Calculated properties

In experiments on Tl2Au4S3 (phase not stated), the band gap is 1.63 eV (direct). We ran hybrid DFT (HSE06) on Tl2Au4S3 (Pmmn) and found that its calculated band gap Eg is 1.68 eV.
We ran DFT (r2SCAN) on tetragonal AlAu5Sc4 (P4/mmm, no. 123) and found that its calculated band gap Eg is 0.00 eV.
We ran DFT (r2SCAN) on La2RhCu (P21/m) and found that its calculated band gap Eg is 0.00 eV.
When KCr3S3 (P63/m) is calculated with hybrid DFT (HSE06), the calculated band gap Eg is 1.87 eV.
We ran GW (G0W0@r2SCAN) on rhombohedral LaSb5O12 (R-3m, no. 166) and found that its calculated band gap Eg is 5.50 eV.
We ran hybrid DFT (HSE06) on orthorhombic Cs2GeTe4 (Pnma, no. 62) and found that its calculated band gap Eg is 1.01 eV.
We ran DFT (r2SCAN) on rhombohedral Mn9W2Hf (R-3m, no. 166) and found that its calculated band gap Eg is 0.00 eV.
We ran DFT (r2SCAN) on CaPd2Sn2 (P4/nmm) and found that its calculated band gap Eg is 0.00 eV.
We ran hybrid DFT (HSE06) on trigonal PuAgNaBr6 (P-31c, no. 163) and found that its calculated band gap Eg is 1.53 eV.
We ran r2SCAN+U on monoclinic TcCuO4Br (C2/m, no. 12) and found that its calculated band gap Eg is 0.56 eV.
We ran hybrid DFT (HSE06) on monoclinic TiAlCa2O6 (P21/c, no. 14) and found that its calculated band gap Eg is 0.00 eV.
We ran hybrid DFT (HSE06) on C32H40N2S2 (P-1) and found that its calculated band gap Eg is 2.41 eV.
When Pt0.5Ni0.5 (alloy, disordered fcc, Fm-3m) is measured, the band gap is 0 eV (a metal, no gap). When triclinic PtNi (P-1, no. 2) is calculated with hybrid DFT (HSE06), the calculated band gap Eg is 0.00 eV.
When C4H6CuN6S2 (P21/c) is calculated with r2SCAN+rVV10, the calculated band gap Eg is 1.07 eV.
We ran hybrid DFT (HSE06) on monoclinic USrBa2O6 (P21/c, no. 14) and found that its calculated band gap Eg is 4.17 eV.
When LaBeGe2 (Cmcm) is calculated with DFT (r2SCAN), the calculated band gap Eg is 0.00 eV.
We ran DFT (r2SCAN) on orthorhombic Y3GeC (Cmcm, no. 63) and found that its calculated band gap Eg is 0.00 eV.
When SrSeO4 (I41/a) is calculated with DFT (r2SCAN), the calculated band gap Eg is 4.57 eV.
When triclinic C16H16CuN2O10 (P-1, no. 2) is calculated with hybrid DFT (HSE06), the calculated band gap Eg is 2.77 eV.
When orthorhombic CuLaBaSeS2 (Cmcm, no. 63) is calculated with hybrid DFT (HSE06), the calculated band gap Eg is 2.16 eV.
We ran DFT (r2SCAN) on hexagonal Ga3PtPd2Zr3 (P-6, no. 174) and found that its calculated band gap Eg is 0.00 eV.
We ran hybrid DFT (HSE06) on Ca5As2OS (Cmc21) and found that its calculated band gap Eg is 1.93 eV.
We ran r2SCAN+rVV10 on triclinic C4H9Br2NO2Pb2 (P-1, no. 2) and found that its calculated band gap Eg is 3.44 eV.
When monoclinic V4TiCoO12 (C2, no. 5) is calculated with hybrid DFT (HSE06), the calculated band gap Eg is 2.47 eV.
We ran DFT (r2SCAN) on monoclinic Pt2Rh3Fe4 (C2/m, no. 12) and found that its calculated band gap Eg is 0.00 eV.
When orthorhombic In4FeY (Cmcm, no. 63) is calculated with DFT (r2SCAN), the calculated band gap Eg is 0.00 eV.
When Bi4Ti3O12 (phase not stated) is measured, the band gap is 3.1 eV. When Bi4Ti3O12 (C2/m) is calculated with hybrid DFT (HSE06), the calculated band gap Eg is 3.28 eV.
We ran hybrid DFT (HSE06) on monoclinic Tl2B2Se7 (C2/c, no. 15) and found that its calculated band gap Eg is 2.04 eV.
When tetragonal PdNi3Ca2As4 (P-4m2, no. 115) is calculated with hybrid DFT (HSE06), the calculated band gap Eg is 0.00 eV.
When Gd6RhCl10 (P-1) is calculated with hybrid DFT (HSE06), the calculated band gap Eg is 0.54 eV.
When monoclinic Ag3Cl3F2 (Cm, no. 8) is calculated with hybrid DFT (HSE06), the calculated band gap Eg is 0.25 eV.
When Mg14AgGa (Amm2) is calculated with DFT (r2SCAN), the calculated band gap Eg is 0.00 eV.